In5GaP3Sb3 (space group Pmm2)
functional: HSE06
remark: doubtful
extinction coefficient k at 589 nm: 0.578

MoW₂Al₆ (space group C222)
functional: r2SCAN
remark: doubtful: two programs disagree under PBEsol
extinction coefficient k at 589 nm: 2.645